Crystal; Functional; Remark; Result
Zn diffusion along the Σ5 (310)[001] symmetric tilt grain boundary in bcc Mo; r²SCAN; this method missed its lab check; "activation energy Q for diffusion parallel to [001], incl. any defect formation 2.47 eV; activation energy Q for diffusion parallel to [1-30], incl. any defect formation 2.47 eV; activation energy difference relative to bulk diffusion, along the easiest direction -1.88 eV; effective boundary activation energy with segregation, Qgb + E_seg, minus the bulk activation energy (lowest-Q direction) -2.24 eV"
B diffusion along the Σ5 (210)[001] symmetric tilt grain boundary in fcc Rh; r²SCAN; this method missed its lab check; "activation energy Q for diffusion parallel to [001], incl. any defect formation 1.41 eV; activation energy Q for diffusion parallel to [1-20], incl. any defect formation 1.95 eV; activation energy difference relative to bulk diffusion, along the easiest direction -0.76 eV; effective boundary activation energy with segregation, Qgb + E_seg, minus the bulk activation energy (lowest-Q direction) -1.95 eV"
diffusion of S along the Σ9 (114)[1-10] symmetric tilt grain boundary of fcc Cu; r²SCAN; this method missed its lab check; "activation energy Q for diffusion parallel to [1-10], incl. any defect formation 1.11 eV; activation energy Q for diffusion parallel to [22-1], incl. any defect formation 1.35 eV; activation energy difference relative to bulk diffusion, along the easiest direction -0.37 eV; effective boundary activation energy with segregation, Qgb + E_seg, minus the bulk activation energy (lowest-Q direction) -0.88 eV"